Computed values

PBEsol run on Pt2STe, sheet, +1% uniaxial strain along a shortest lattice vector (remark: doubtful) finished: work function = 4.62 eV
LDA run on MoReS3Se, freestanding sheet (remark: doubtful) finished: work function = 4.57 eV
PBE run on WS2, sheet, +1% biaxial strain in its plane finished: work function = 5.68 eV
HSE06 run on iron monosulfide (FeS), freestanding sheet (remark: doubtful: this k-mesh is coarse for a metal) finished: work function = 4.87 eV